We ran r²SCAN on a neutral lanthanum vacancy (V_La) in alpha-ThSi2-type lanthanum digermanide (lanthanum-rich environment) and found that its unrelaxed defect formation energy is 4.03 eV.

When oxygen at the fluorine position (O_F) in zirconium(IV) fluoride (ZrF₄) [P2₁/c] (crystallographic site 4e at (0.01, 0.04, 0.71), synthesis conditions most favoring the defect) is calculated with r2SCAN with HSE06 band edges, the formation energy for EF in the middle of the band gap is 1.42 eV.

We ran r²SCAN on RbNaTiO₃ (101̄) [C2/c] (O termination above RbNaTiO, from the bulk band edges) and found that its electron affinity χ is 1.38 eV.

We ran r2SCAN with HSE06 band edges on aluminum at the silicon position (Al_Si) in dimagnesium silicate (Mg₂SiO₄) [Fd3̄m] (remark: further charges may be stable) and found that its no. of unpaired electrons for defect charge 0 is 1 and its no. of unpaired electrons for defect charge -1 is 0.00.

When a zirconium interstitial (Zrᵢ) in 1T-zirconium disulphide is calculated with r2SCAN+rVV10 with HSE06 band edges (remark: further charges may be stable), the (4+/+) charge transition level above the VBM is 1.63 eV and the (4+/+) charge transition level below the CBM is 0.05 eV.

We ran r2SCAN with HSE06 band edges on Ba vacancy in Ruddlesden-Popper Ba2ZrO4 [I4/mmm] (in the growth that favours it most) (remark: further charges may be stable) and found that its formation energy for EF in the middle of the band gap is 1.02 eV.

We ran r2SCAN+rVV10 on Ag₃TiSe₄ (111) [P4̄3m] (Ti termination above 3 Se and, on the other side, 3 Ag termination above Se) and found that its average surface energy of the two slab faces is 0.48 J m-2 and its mean direction-averaged surface stress (tensile positive) is 0.4 N/m.

When the (152) surface of Zn5Te4S [Imm2] (ending in Zn over Zn3Te4S, from the bulk band edges) is calculated with r2SCAN+rVV10, the electron affinity χ is 3.81 eV.

We ran r²SCAN on D0a NbNi₃ (010) (half a plane of Ni termination above NbNi) and found that its Δz of surface Ni (positive away from the slab center) is -0.22 Å.

When PdTeI2 [P-1] is calculated with r2SCAN+rVV10, the χ (monolayer) is 5.21 eV, the layer thickness d (between outermost atomic centres) is 7.30 Å, the centre-to-centre layer separation in the crystal is 8.62 Å and the shortest distance between atoms in adjacent layers is 3.79 Å.

When Se on Te's site in BiSiTe3 [P-31m] (in the growth that favours it most) is calculated with r2SCAN+rVV10 with HSE06 band edges, the formation energy E_f of the defect with charge 0 for a Fermi level at the top of the valence band is 0.07 eV, the formation energy E_f of the defect with charge -1 for a Fermi level at the top of the valence band is 1.47 eV and the formation energy E_f of the defect with charge -2 for a Fermi level at the top of the valence band is 2.41 eV.

We ran HSE on the (100) surface of Sn2Se3 [Pnma] (ending in Sn (out of SnSe) over Se (out of SnSe), Se, Sn (out of SnSe), Se (out of SnSe) and SnSe, from the bulk band edges) and found that its electron affinity χ is 4.17 eV.

We ran r2SCAN+rVV10 on Ge₃SbSe₆ (101̄) [P2₁/m] (Se termination above Ge) and found that its tensile surface stress τ averaged over in-plane directions is 0.7 N/m.

When a lanthanum–yttrium defect pair (La_Hf–Y_Hf) in monoclinic hafnium(IV) oxide is calculated with PBE0, the association energy for La_Hf⁻ + Y_Hf⁻ → (La_Hf-Y_Hf)²⁻ (positive if bound) is -0.15 eV.

When cadmium on the indium site (Cd_In) in CdIn₄As₄S [R3m] (Wyckoff position 3a at (0, 0, 0.4), chemical potentials most favourable to the defect) is calculated with r2SCAN+rVV10 with HSE06 band edges, the formation energy for EF in the middle of the band gap is 0.23 eV.

We ran r2SCAN+rVV10 with HSE06 band edges on a sulfur vacancy (V_S) in Cd₂ZnSe₂S [Cmc2₁] (remark: further charges may be stable) and found that its (2+/0) charge transition level above the VBM is 0.82 eV and its (2+/0) charge transition level below the CBM is 1.20 eV.